rhombohedral YTaC₂ in R3̄m / GGA-PBE / mean density of states in a window of roughly ±0.2 eV centred on E_F: 0.164 states/eV per atom